Within r2SCAN, a neutral gallium vacancy in Ca3Pt2Ga2 (Pbcm, #57) (Wyckoff 4d, x = 0.36, y = 0.59, z = 0.25, gallium-rich growth conditions) is found to have a ΔEf of 1.99 eV.